## α-cristobalite SiO2(101) slab bearing 4.9 single silanols (≡Si-OH) per square nanometer of surface, band of the O-H stretch of OH bonded to Hf (one mode per cell) at the reacting site after the step O-HfI3* + H2O → O-HfI2(OH)* + HI (earlier: HfI4 binds at O-H and loses I as HI), 1.6 nm² supercell
DFT-PBEsol results
remark: the product may have lower forms
average length of the bonds undergoing the stretching vibration: 0.973 angstrom